compound  symmetry  theory  result
In2HgPbI4  No. 12  r2SCAN+rVV10  n-type DOS effective mass 0.54 m_0; effective DOS Nc (T = 300 K) 1e+19 per cm³; splitting between the lowest and second-lowest conduction bands 0.84 eV; effective hole mass 0.47 m_0; effective hole mass for density of states calculations 1.0 m_0; valence band effective density of states Nv at 300 K 2.6e+19 per cm³
TiLi2KCl6  No. 2  r2SCAN+U+rVV10  Weiss temperature θW 0.35 K
CrPdO4  No. 63  r2SCAN shifted to the HSE06 gap  long-wavelength refractive index 2.76; ε_inf 7.64; real part of the complex refractive index at 589 nm 3.96; long-wavelength Δn 0.107; birefringence at a wavelength of 589 nm 1.005; photon energy at which the direct absorption coefficient reaches 1 μm⁻¹ 2.13 eV
Au2AgMg  No. 139  r²SCAN  modulus of elasticity in shear 29.2 GPa; Young's modulus E 80.6 GPa; negative ratio of transverse to axial strain 0.38; calculated density 12.6 g/cm³; hydrostatic bulk modulus 111 GPa; universal elastic anisotropy index 1.8
Mg7Au2  P-3m1  r²SCAN  Fermi-level DOS projected onto Au 5d orbitals (per eV per Au atom) 0.029
La3Ir2B2N3  I4/mmm  r²SCAN  maximum ρλ over the transport axes 49.1 ×10⁻¹⁶ Ω m²
SrK2GeO4  No. 82  r²SCAN  theoretical direct band gap 3.79 eV
IrCoLaRaO6  No. 1  r2SCAN+U shifted to the HSE06 gap  long-wavelength refractive index 2.71; ε_inf 7.35; real part of the complex refractive index at 589 nm 2.80; long-wavelength Δn 0.201; birefringence at a wavelength of 589 nm 0.690; photon energy at which the direct absorption coefficient reaches 1 μm⁻¹ 1.25 eV
La3Au3Ga  C2/m  r²SCAN  occupation n_4s per Ga atom 1.3; occupied Ga 4s band center relative to the Fermi level -6.26 eV; occupation n_4p per Ga atom 2.3; occupied Ga 4p band center relative to the Fermi level -2.27 eV
Be2BaAsP  No. 107  r²SCAN  theoretical VBM–CBM gap 0.39 eV
Zr2GeTe  R3m  r²SCAN  maximum ρλ over the transport axes 289 ×10⁻¹⁶ Ω m²
ordered Zn2Ga0.5Al0.5  No. 47  r²SCAN  interband contribution to ε2 at 3 eV 10; interband contribution to ε2 at 5 eV 1.4